Relaxed structures from a DFT study of the reaction AlH(CH3)2* → Al(CH3)2* + H* on Al-terminated θ-CuAl2(001) precovered with 1.1 iPr-amd per nm²

They can include metastable forms and reference structures, such as a clean host or a free molecule. Learned potentials proposed many of the starting structures, and made any amorphous part.

A slab (Al80C16Cu30H34N4), relaxed in rev-vdW-DF2 with the first 60 atoms held:
164
Lattice="13.5152 0 0 0 13.5152 0 0 0 25" pbc="T T F"
Al 2.275 0.068 6
Al 5.474 0.428 6
Al 13.447 2.275 6
Al 3.131 2.635 6
Al 7.681 2.771 6
Al 10.88 3.131 6
Al 5.338 4.978 6
Al 8.537 5.338 6
Al 13.087 5.474 6
Al 2.771 5.834 6
Al 10.744 7.681 6
Al 0.428 8.041 6
Al 4.978 8.177 6
Al 8.177 8.537 6
Al 2.635 10.384 6
Al 5.834 10.744 6
Al 10.384 10.88 6
Al 0.068 11.24 6
Al 8.041 13.087 6
Al 11.24 13.447 6
Cu 0 0 7.218
Cu 9.461 1.352 7.218
Cu 5.406 2.703 7.218
Cu 1.352 4.055 7.218
Cu 10.812 5.406 7.218
Cu 6.758 6.758 7.218
Cu 2.703 8.109 7.218
Cu 12.164 9.461 7.218
Cu 8.109 10.812 7.218
Cu 4.055 12.164 7.218
Al 3.987 0.924 8.435
Al 7.186 1.284 8.435
Al 11.736 1.419 8.435
Al 1.419 1.779 8.435
Al 9.393 3.627 8.435
Al 12.591 3.987 8.435
Al 3.627 4.122 8.435
Al 6.826 4.482 8.435
Al 1.284 6.33 8.435
Al 4.482 6.69 8.435
Al 9.033 6.826 8.435
Al 12.232 7.186 8.435
Al 6.69 9.033 8.435
Al 9.889 9.393 8.435
Al 0.924 9.529 8.435
Al 4.122 9.889 8.435
Al 12.096 11.736 8.435
Al 1.779 12.096 8.435
Al 6.33 12.232 8.435
Al 9.529 12.591 8.435
Cu 0 0 9.653
Cu 9.461 1.352 9.653
Cu 5.406 2.703 9.653
Cu 1.352 4.055 9.653
Cu 10.812 5.406 9.653
Cu 6.758 6.758 9.653
Cu 2.703 8.109 9.653
Cu 12.164 9.461 9.653
Cu 8.109 10.812 9.653
Cu 4.055 12.164 9.653
Al 2.254 0.076 10.835
Al 5.458 0.427 10.815
Al 13.432 2.271 10.821
Al 3.106 2.603 10.762
Al 7.669 2.808 10.787
Al 10.866 3.131 10.825
Al 5.338 4.994 10.85
Al 8.51 5.333 10.777
Al 13.107 5.527 10.784
Al 2.812 5.832 10.781
Al 10.743 7.691 10.823
Al 8.204 8.524 10.802
Al 2.615 10.406 10.777
Al 5.822 10.711 10.781
Al 10.408 10.897 10.818
Al 0.092 11.253 10.786
Al 8.006 13.096 10.804
Al 11.235 13.438 10.802
Al 0.462 8.073 10.889
Al 4.969 8.155 10.861
Cu 0.003 0.034 12.119
Cu 9.412 1.389 12.131
Cu 5.426 2.75 12.125
Cu 1.318 4.008 12.121
Cu 10.78 5.419 12.117
Cu 6.73 6.763 12.125
Cu 8.14 10.827 12.117
Cu 3.982 12.209 12.149
Cu 2.739 8.12 12.189
Cu 12.209 9.466 12.153
Al 3.829 1.061 12.969
Al 7.118 1.181 13.027
Al 9.088 3.749 12.998
Al 12.514 3.93 12.983
Al 3.603 4.226 12.972
Al 1.061 9.902 13.03
Al 4.224 9.927 13.011
Al 11.69 1.442 13.067
Al 1.31 6.306 13.094
Al 9.002 6.833 13.102
Al 12.322 7.14 13.075
Al 6.702 9.066 13.066
Al 9.894 9.315 13.068
Al 12.106 11.759 13.098
Al 6.3 12.205 13.085
Al 9.608 12.604 13.062
Al 1.266 1.826 13.363
Al 6.564 4.65 13.414
Al 4.54 6.736 13.366
Al 1.793 12.511 13.481
H 6.929 2.873 15.079
H 0.184 3.516 15.091
H 3.739 8.411 15.196
N 1.044 1.681 15.306
N 6.059 4.704 15.306
N 4.8 6.669 15.314
H 2.918 11.247 15.297
N 1.899 13.022 15.373
H 4.561 12.954 15.789
H 2.384 3.986 15.904
C 1.447 0.609 16.003
H 4.63 2.48 15.954
C 0.507 2.905 15.958
C 6.572 3.462 15.951
C 5.355 5.635 15.97
C 4.098 7.769 16.026
H 2.255 6.633 16.133
C 2.66 11.968 16.101
H 8.564 4.276 16.228
H 5.804 9.097 16.156
H 12.051 2.041 16.257
C 5.522 2.551 16.597
C 1.58 3.771 16.626
H 0.905 10.805 16.626
C 4.015 12.471 16.614
H 5.946 1.539 16.686
C 12.742 2.72 16.781
C 7.837 3.672 16.792
C 2.81 7.353 16.752
C 5.048 8.663 16.829
H 12.238 3.696 16.874
H 1.131 4.73 16.929
H 2.163 8.232 16.882
H 8.297 2.693 17.002
H 4.624 11.625 16.967
C 1.844 11.136 17.097
H 4.484 9.489 17.285
H 2.42 10.24 17.368
H 3.941 13.194 17.438
C 1.344 0.617 17.512
H 2.037 3.317 17.518
C 5.113 5.457 17.452
H 5.211 2.869 17.602
H 4.182 4.888 17.6
H 5.579 8.142 17.636
H 2.972 6.909 17.743
H 0.411 0.114 17.809
H 12.909 2.336 17.794
H 7.655 4.167 17.757
H 1.325 1.627 17.919
H 5.925 4.909 17.93
H 2.171 0.084 17.983
H 4.999 6.41 17.968
H 1.6 11.656 18.03
